Computed values

Crystal & Symmetry & System & Method & Remark & Result & experimental value \\
\hline
B1 hafnium monocarbide & - & (001) face, 4.7 Å film & WC & doubtful: it includes the strain energy of another functional's geometry & surface energy 2.06 J m-2 & HfC (phase not stated): mean surface energy 1.825 J/m² (1773 K, multiphase equilibrium) \\
r-Al$_2$Ti & - & (001) face, 6.1 Å film & EAM (force field) & - & surface energy 1.08 J m-2 & - \\
InGaNAs & P3m1 & (11-20) surface, 3.5 Å film & PBE & - & calculated E$_{gap}$ 1.31 eV & - \\
rhombohedral LAO & R-3c & - & LDA & - & calculated E$_{gap}$ 3.97 eV & band gap 5.6 eV (perovskite) \\
AlC$_2$NbTi$_2$ & P3m1 & W$_\text{Nb}$ defect (6-fold site), 1 in 8 & r2SCAN & - & electronic density of states near the Fermi level (within about 0.4 eV) 0.308 states/eV per atom & - \\
orthorhombic tungsten diphosphide & - & (010) face, 22.3 Å film & PBEsol & - & avg. NN distance r$_{NN}$ 2.270 angstrom; film thickness t from the outermost nuclear positions 21.29 angstrom; shortest interatomic distance 2.146 angstrom & - \\
wurtzite boron nitride & - & - & r2SCAN & - & lattice parameter a 2.544 angstrom; unit-cell parameter c 4.208 angstrom & a = 2.55, c = 4.213 Å (w-BN, 298 K, X-ray structural analysis) \\
ordered Ga$_{0.5}$Al$_{0.5}$N & R-3m & (11-20) face, 8.9 Å film & HSE06@PBE & - & ionization potential 5.58 eV & - \\
Co$_3$IrRu & I4mm & (110) face, 5.5 Å film & r2SCAN & doubtful & work function 4.83 eV & - \\
carbon & Fmmm & nanosheet, 2 layers & optB88-vdW & - & cleavage energy 0.47 J m-2 & - \\
1T-hafnium diselenide & P-3m1 & nanosheet, 4 layers & LDA+SOC & - & electron affinity 5.33 eV & - \\
AlC$_2$Ta$_3$ & P6$_3$/mmc & W$_\text{Ta}$ defect (6-fold site), 16.7% W & MS2 & - & electronic density of states near the Fermi level (within about 0.4 eV) 0.306 states/eV per atom & - \\